Calculated properties

When Ga2 Sn1 Zn2 (No. 139) is calculated with DFT (r2SCAN), the R at λ = 450 nm is 86 %, the R at λ = 550 nm is 86 %, the R at λ = 633 nm is 85 % and the R at λ = 650 nm is 85 %.
When Co1 Pt6 Zn1 (No. 123) is calculated with DFT (r2SCAN), the R at λ = 450 nm is 64 %, the R at λ = 550 nm is 68 %, the R at λ = 633 nm is 71 % and the R at λ = 650 nm is 71 %.
We ran DFT (r2SCAN) on ScMgRh4Al2 (P4/mmm) and found that its R at λ = 450 nm is 38 %, its R at λ = 550 nm is 56 %, its R at λ = 633 nm is 55 % and its R at λ = 650 nm is 55 %.
We ran DFT (r2SCAN) on Al2 Au2 Mg1 Sr1 (No. 164) and found that its R at λ = 450 nm is 53 %, its R at λ = 550 nm is 54 %, its R at λ = 633 nm is 62 % and its R at λ = 650 nm is 61 %.